Calculated properties

Compound & Space group & Case & Method & Result \\
\hline
K2CdCr2O8·2H2O & P-1 & (110) surface, ending in O over O and H & DFT-r2SCAN & outward shift δz of outer O atoms with respect to mid-slab 0.03 angstrom \\
CaPt2Al2 & I4/mmm & (001) surface, ending in half a plane of Ca over Pt & DFT-r2SCAN & outward shift δz of outer Ca atoms with respect to mid-slab -0.26 angstrom \\
Ag1 Au2 In3 Y3(10-10) & No. 189 & outermost layer a half layer of YAgIn, subsurface In & DFT-r2SCAN & outward shift δz of outer In atoms with respect to mid-slab 0.28 angstrom; outward shift δz of outer Y atoms with respect to mid-slab -0.29 angstrom; outward shift δz of outer Ag atoms with respect to mid-slab -0.11 angstrom \\
NdMgSn & I4/mmm & (110) surface, ending in half a plane of Mg over NdSn & DFT-r2SCAN & outward shift δz of outer Mg atoms with respect to mid-slab -0.27 angstrom \\